Calculated properties

trigonal GdDyCu₂O₄ (P3̄m1)
functional: r²SCAN shifted to the HSE06 gap
remark: 4f levels left out
threshold energy for direct absorption of 1 per micrometer: 4.03 eV
computed blueshift of the absorption onset from the bandgap: 0.11 eV
threshold energy for direct absorption of 10 per micrometer: 4.07 eV
direct absorption coefficient at 589 nm: 0.00 per μm
ideal solar cell efficiency for a 0.5 μm thick absorber with direct absorption only: 0.0 %

tetragonal Y₂IrAu₃Al₄ (P4̄m2)
functional: r²SCAN
computed electronic band gap: 0.00 eV